formula; symmetry; theory; remark; mixing energy relative to ScFe and ScRu in the Pm3̄m structure [meV atom⁻¹]
Sc₄Fe₃Ru; #229; WC; doubtful: it includes the strain energy of another functional's geometry; 2.901
Sc2FeRu; P4/mmm; GGA-PBEsol; doubtful: the cell and its end members may not have kept one structure; -0.003